Simulation summary

At the WC level, Ba₆InAu intermetallic (space group I4/mmm) (remark: doubtful: it includes the strain energy of another functional's geometry) shows a formation energy of -0.3 eV per atom.